otherwise clean Si(001)-2×1 with one P atom substituted at the nearest equivalent top-layer site that is not bonded to the site, reaction SiH2* → SiH* + H* (decomposition of an adsorbed fragment; the group's H moves to a surface Si atom that is two bonds from its site) bridging the two atoms of one dimer (Si and Si), A = 2.36 nm² per surface cell by rev-vdW-DF2//r2SCAN+rVV10 (remark: not checked against measurements) -> reaction energy -0.16 eV
monoclinic ZrHfO<sub>4</sub> [Pc, monoclinic], diffusion of interstitial palladium, an ordered alloy, path: the lowest for long-range travel along one line, charge +2 by PBEsol (remark: a rival form or path lies close; not checked against measurements) -> lowest principal value of the saddle's elastic dipole less the ground state's orientation average (positive if it expands the crystal) -9.8 eV, middle principal value of the saddle's elastic dipole less the ground state's orientation average (positive if it expands the crystal) 5.9 eV, highest principal value of the saddle's elastic dipole less the ground state's orientation average (positive if it expands the crystal) 25.9 eV
Si-I, vacancy–oxygen complex (V<sub>Si</sub>–O<sub>i</sub>), charge +1, spin 1/2, about C2v symmetry, nucleus: Si with 4 Si at 2.36 to 2.37 Å, 5.76 Å from the atom with the most spin, mean of 2 alike by HSE06 (remark: the isotropic part lacks core polarization) -> principal ²⁹Si hyperfine value (smallest in size) -8.89 MHz, principal ²⁹Si hyperfine value (middle in size) -10.1 MHz, principal ²⁹Si hyperfine value (largest in size) -11.3 MHz
interstitial N<sub>2</sub> molecule in amorphous In-Ga-Zn oxide (In:Ga:Zn = 3:2:1), site next to a void, relaxing at q = 0 to an N<sub>2</sub> molecule with no N–metal bonds, Fermi level at the CBM, referenced to gas-phase N<sub>2</sub> by DD-PBE0 (remark: a learned potential made the glass; not checked against measurements; without dispersion; one site in one model) -> formation energy (charge 0) 1.79 eV
GeI<sub>3</sub>⁻ formation by electron attachment to gas-phase GeI<sub>4</sub> with loss of a neutral iodine atom by CCSD(T)//ωB97X-D3(BJ) (remark: not checked against measurements) -> thermochemical threshold energy at 0 K -1.51 eV
amorphous indium gallium zinc oxide with an atomic ratio of In:Ga:Zn = 4:2:3, O atom (bonded to 1 In and 2 Ga; 3.93 Å from the defect) at an O vacancy holding two H (charge 0; as two H on metals; the missing O was bonded to 3 In; nearest metals In at 1.9 Å, In at 2.2 Å, In at 2.3 Å, Zn at 2.9 Å and Zn at 3.2 Å) by r2SCAN (remark: such values missed their lab check; a learned potential made the glass) -> quadrupole coupling C_Q of ¹⁷O 5.37 MHz, field-gradient asymmetry η 0.20
the gas-phase ion-pair formation e⁻ + BOCl → BO⁺ + Cl⁻ + e⁻ by PBE0-D3(BJ)//ωB97X-D3(BJ) (remark: not checked against measurements) -> thermochemical threshold energy at 0 K 14.88 eV
non-crystalline Ga-Zn oxide of metal composition Ga:Zn = 1:1, Ga atom (neighbours O at 1.82, 1.84, 1.85 and 1.89 Å; nearest metal Ga at 3.10 Å; 4.08 Å from the defect) at interstitial H (charge 0; as H on metal; nearest metals Zn at 1.7 Å, Zn at 1.9 Å, Ga at 3.1 Å, Zn at 3.4 Å and Ga at 3.6 Å) by HSE06 on r2SCAN geometries (remark: a learned potential made the glass; the structure isn't a minimum in HSE06; this form is never the stable one in HSE06) -> net s spin on the atom (in its PAW sphere) -0.001 electrons, net p spin on the atom (in its PAW sphere) 0.000 electrons, net d spin on the atom (in its PAW sphere) 0.001 electrons
6-layer WS<sub>2</sub> with AbA BcB CaC AbA BcB CaC stacking, site order: bottom to top, uppercase = anion by r2SCAN+rVV10 (remark: not checked against measurements) -> valence band maximum relative to the vacuum above (at Γ) -5.408 eV, share of the valence band maximum on layer 1 from the bottom 0.00 %, share of the valence band maximum on layer 2 from the bottom 2 %, share of the valence band maximum on layer 3 from the bottom 11 %, share of the valence band maximum on layer 4 from the bottom 31 %, share of the valence band maximum on layer 5 from the bottom 41 %
gas-phase reaction V(iBu)Cl3 → VCl3 + iBu by a collision-limit estimate on r2SCAN-D4//PBE0-D3(BJ) (remark: not checked against measurements) -> log10 of an upper bound on the high-pressure rate constant in s⁻¹ (200 °C) -0.2, log10 of an upper bound on the high-pressure rate constant in s⁻¹ (300 °C) 3.4, log10 of an upper bound on the high-pressure rate constant in s⁻¹ (400 °C) 5.8
In-O bond breaking by H2O, with assistance from NH<sub>3</sub>, in the water-solvated In(OH)<sub>2</sub>(H<sub>2</sub>O)-OIn(OH)<sub>2</sub>(H<sub>2</sub>O) cluster model of In<sub>2</sub>O<sub>3</sub>, reactants plus 3 explicit H2O, etchant conc. 1 M, hydrolysis route by PBE0-D3(BJ)/SMD//B3LYP-D4 (remark: this method missed its lab check; the change with temperature is unreliable; the metal has fewer neighbors than in many solids, so may react far more easily than its film; the metal may hold too few waters; ωB97M-V's barriers on metals are below measured ones; forms with a further bridge, which can be much lower, were left out) -> log10 of the Eyring rate per bond in s⁻¹ (80 °C, 1 mol/L of etchant) 7.7
one gallium atom on an unsupported, defect-free monolayer of GaS by rev-vdW-DF2 on r2SCAN+rVV10 geometries (remark: the same calculation in r2SCAN+rVV10 missed its lab check) -> binding energy (at its deepest site, against the free atom, positive if bound) 0.94 eV, energy relative to the free atom (at the transition state for passing through) 1.12 eV
Rh grown pseudomorphically on Ru(0001) by PBEsol (remark: the same calculation in r2SCAN+rVV10 missed its lab check on wetting) -> energy per atom to add monolayer 1 from the unstrained bulk metal (negative if it wets) -0.30 eV, energy per atom to add monolayer 2 from the unstrained bulk metal 0.07 eV, energy per atom to add monolayer 3 from the unstrained bulk metal 0.04 eV, change in surface energy from the first monolayer, against the bulk metal -0.76 J/m², binding energy per atom of the first monolayer against free atoms (positive if bound) 6.97 eV, energy per atom to bury the first monolayer under the substrate's top layer 0.44 eV
entrance-channel complex of the gas-phase CH<sub>3</sub>C(O)OH + Si(OCH<sub>3</sub>)(OSiH<sub>3</sub>)<sub>3</sub> → Si(OH)(OSiH<sub>3</sub>)<sub>3</sub> + CH<sub>3</sub>OC(CH<sub>3</sub>)O reaction, singlet; second reactant: a molecular model of a methoxy group; surface modeled: silica by ωB97X-D3(BJ) -> entropy at 298 K and 1 bar relative to the separated reactants -192.9 J/(mol K), total Hirshfeld charge on the first reactant's atoms 0.03 e
clean TiN(100) surface, (1-ethyl-1,4-cyclohexadiene)(ethylbenzene)ruthenium adsorbed on a full inhibitor layer of ethanol (bound by EtOH → C2H5O* + ½ H2; 6.7 per nm²), less one molecule per cell,, A = 1.78 nm² per cell by transition-state theory on rev-vdW-DF2//r2SCAN+rVV10 (remark: not checked against measurements; its electronic state is in doubt; with estimated vibrations) -> log10 of the rate constant of molecular desorption in s⁻¹ (150 °C) 12.5
Pca2₁ ZrO<sub>2</sub> with 6.25% Ge on the cation sites, (001) film, ε<sub>xx</sub> = ε<sub>yy</sub> = 0%, single SQS cell (Zr<sub>30</sub>Ge<sub>2</sub>O<sub>64</sub>) by r2SCAN (remark: not checked against measurements) -> lattice constant a 5.318 Å, lattice constant b 5.053 Å, lattice constant c 5.082 Å
Ta<sub>54</sub>C<sub>36</sub>N<sub>10</sub> in amorphous form, melt-quench model by PBEsol (remark: some light atoms bonded to each other; one sample is partly crystalline; a learned potential made the glass) -> typical distance from N to the nearest N 2.94 Å, typical distance from N to the nearest C 2.78 Å, typical distance from N to the nearest Ta 2.07 Å, typical distance from C to the nearest C 2.83 Å, typical distance from C to the nearest Ta 2.11 Å, typical distance from Ta to the nearest Ta 2.85 Å
Sc/V co-doped tetragonal ZrO<sub>2</sub> (P42/nmc) with 3.12% Sc and 3.12% V on the cation sites, 0 GPa, Zr<sub>30</sub>ScVO<sub>64</sub> quasirandom supercell, single configuration by r2SCAN+rVV10 (remark: not checked against measurements) -> shortest edge of the pseudocubic cell 5.079 Å, middle edge of the pseudocubic cell 5.081 Å, longest edge of the pseudocubic cell 5.191 Å
N_O defect in a-In-Ga-Zn-O with a cation ratio of In:Ga:Zn = 2:1:2, parent site O, CN = 3: Zn 1.97 Å, In 2.04 Å, In 2.09 Å, Fermi level: CBM, references: ½N<sub>2</sub>, ½O<sub>2</sub> by HSE06 (remark: a learned potential made the glass; not checked against measurements, and a related check on crystals missed; a single hole may be bound too weakly; one site in one model) -> formation energy (charge 0) 4.60 eV
isolated system of one neutral silicon atom and one neutral sulfur atom, lowest-energy spin-unrestricted solution found by scalar-relativistic r2SCAN -> expectation value of S² (1.5 Å apart) 0.00, expectation value of S² (1.6 Å apart) 0.00
formation of the Si(NH<sub>2</sub>)<sub>2</sub>⁺/H⁻ ion pair in electron collisions with free SiH(NH<sub>2</sub>)<sub>2</sub> molecules by B2GP-PLYP-D3(BJ)//ωB97X-D3(BJ) (remark: not checked against measurements) -> thermochemical threshold energy at 0 K 9.32 eV
amorphous indium gallium zinc oxide with an atomic ratio of In:Ga:Zn = 3:1:1, O atom (bonded to 1 In, 1 Ga and 2 Zn at 1.89 to 2.23 Å), quenched sample no. 3, free of defects by LAK on r2SCAN geometries (remark: such values missed their lab check; a learned potential made the glass) -> quadrupole coupling C_Q of ¹⁷O -1.94 MHz
amorphous indium gallium zinc oxide with an atomic ratio of In:Ga:Zn = 2:3:1, H atom (of a hydroxyl; nearest O at 1.000 and 1.75 Å; its O has Ga at 2.01 Å (which has 5 O), Zn at 2.05 Å (5 O), Ga at 2.14 Å (5 O)) at interstitial H (charge -1; as a hydroxyl; nearest metals Zn at 2.5 Å, Ga at 2.5 Å, Ga at 2.6 Å, Ga at 2.8 Å and Ga at 3.2 Å) by r2SCAN (remark: such values missed their lab check, which had only other elements; a learned potential made the glass; metals trap two of the electrons, and in HSE06 such forms are almost never as stable as charge +1) -> quadrupole coupling C_Q of ²H 0.194 MHz, field-gradient asymmetry η 0.02
gas-phase reaction Sb(SiMe3)3 + H2O → Sb(SiMe3)2(OH) + SiHMe3 by CCSD(T)//PBE0-D3(BJ) (remark: not checked against measurements; the barrier from the reactants' complex may be much higher) -> activation enthalpy at 298 K (one step, from separated reactants) 235.1 kJ/mol